First-principles data

When a sheet of Hf2ZrSe3Te3 (Cm) (1 layer) is calculated with PBE+D3(BJ), the cleavage energy is 0.45 J/m2. When a 2D sheet of InTe (R3m) (1L nanosheet) is calculated with r2SCAN+D3(BJ), the electron affinity is 3.76 eV. Experimentally, NaCl (Fm-3m) has an ionisation energy of 8.54 eV (photoelectric threshold). We ran revPBE on B1 NaCl (110) (film thickness 4.0 Å) and found that its ionization energy is 6.41 eV. We ran GGA-PBE on the As_Si defect (10-fold site) in CoNiSi₄ (R-3m) (1/16 substitution) and found that its lattice constant a is 3.826 Å, its lattice constant c is 18.77 Å, its mean distance from the doped site to its 10 nearest neighbours is 2.589 Å and its change in volume per atom is 1.772 %. We ran revPBE+D3(BJ) on a 2D sheet of Sn₂NBr (Pmn2₁) (1L nanosheet) and found that its electron affinity is 4.88 eV. We ran HSE06@PBE on Li₂SiO₃ (Cmc2₁) and found that its calculated band gap is 7.17 eV. When In₃Ga₃P₃SbAs₂ (Cm) is calculated with GGA-PBE (remark: doubtful: it includes the strain energy of another functional's geometry), the energy of formation is -0.20 eV/atom. When the (010) surface of CsRbCu2O4 (Amm2) (5.1 Å film) is calculated with GGA-PBEsol, the mean distance to the nearest neighbour is 2.047 Å, the distance between the film's outermost nuclei is 3.558 Å and the shortest distance between two atoms is 1.820 Å. When Co2Au2In3Al3 (Pm) is calculated with revPBE, the calculated band gap is 0.00 eV. When the (100) surface of Co3Al8 (C2/m) (12.1 Å film) is calculated with r²SCAN, the density of states within about 0.2 eV of the Fermi level is 0.339 states/eV per atom. We ran MEAM (force field) on the (001) surface of CoFe (P2/c) (8.0 Å film) and found that its surface energy is 2.34 J/m2. Experimentally, GaP0.5As0.5 (alloy, F-43m) has a smallest direct gap of 2.04 eV (polycrystal, 1e+17 carriers per cm³, 300 K, electroreflectance). We ran HSE06@PBE on ordered GaP₀.₅As₀.₅ (11-20) (P3m1) (film thickness 5.9 Å) and found that its calculated smallest direct gap is 2.079 eV. When InGa₅P₃As₃ (10-10) (P31m) (film thickness 18.1 Å) is calculated with HSE06@PBE, the electron affinity is 3.73 eV. We ran optB86b-vdW on a 2D sheet of ordered ZrSe₁.₅S₀.₅ (Cm) (1L nanosheet) (remark: doubtful: it includes the strain energy of another functional's geometry) and found that its energy of formation is -1.37 eV/atom. In the lab, bulk Si (adamantine, Fd-3m) shows a band gap of 1.12 eV (300 K). We ran HSE06@PBE on the (001) surface of diamond cubic Si (Fd-3m) (5.4 Å film, hydrogen-capped) and found that its calculated band gap is 2.72 eV. When Cr₃Te (110) (Fm-3m) (film thickness 6.3 Å) is calculated with DFT-LDA (remark: doubtful), the net moment is 0.47 μB/atom. We ran r²SCAN on the (010) surface of BaSe2 (C2/c) (7.2 Å film) and found that its ionization energy is 3.89 eV. We ran GGA-PBE on the neutral Hᵢ defect in ZrMoN₂ (P-6m2) (pure-element reservoirs, 32-atom supercell) (remark: doubtful: it includes the strain energy of another functional's geometry) and found that its defect formation energy is 0.58 eV. When SnSiO4 (C2) is calculated with GGA-PBE (remark: without LO-TO splitting), the top optical phonon is 1088 cm-1. We ran GGA-PBEsol on a film, in (100) orientation, of CoPd (~8 Å thick ({110} of the parent cubic lattice), outermost Pd replaced by Ir) and found that its density of states within about 0.2 eV of the Fermi level is 1.261 states/eV per atom, its spin polarisation near the Fermi level is -50.65 % and its largest spin moment on one atom is 1.970 μB. When the C_As defect (site 2 of 2) in Ga₃As₂Sb (P3m1) (with 5.56% carbon) is calculated with GGA-PBE, the calculated gap between filled and empty levels is 0.000 eV. When Pd₂Ni₃ (I4/mmm) is calculated with MEAM (force field), the elastic constant C44 is 91.32 GPa. We ran GGA-PBEsol on IrAgTe₄ (010) (P2₁/c) (film thickness 6.6 Å) and found that its surface energy is 0.46 J/m2. We ran GGA-PBEsol on the neutral Hᵢ defect in Pd₂Si (P31m) (cell size N_atoms = 27) and found that its density of states within about 0.4 eV of the Fermi level is 0.151 states/eV per atom.